Simulation summary

am-InGaZnO$_4$, In atom (bonded to 5 O; 3.89 Å from the defect) at an O vacancy holding one H (charge +1; as H on metal; the missing O was bonded to 1 Ga and 3 Zn; nearest metals Zn at 1.8 Å, Zn at 1.9 Å, Zn at 2.6 Å, Ga at 3.0 Å and In at 3.4 Å) by HSE06 on r2SCAN geometries (remark: such values missed their lab check, which had only other elements; a learned potential made the glass) → ¹¹⁵In nuclear quadrupole coupling constant (C_Q) 275 MHz